First-principles data

We ran r²SCAN ΔSCF on a nearest-neighbor F_O–F_O pair in bromellite (BeO) (charge -2, atom: Be with 2 O at 1.74 to 1.83 Å, 2 Be at 2.05 to 2.20 Å and 1 F at 2.12 Å, 1.2 Å from the defect) (remark: such values missed their lab check, which had only other elements; functionals differ on Be's initial-state shifts) and found that its Be 1s initial-state CLS vs. defect-free bulk is -1.45 eV and its final-state contribution to the Be 1s core-level shift relative to the perfect crystal is -1.41 eV.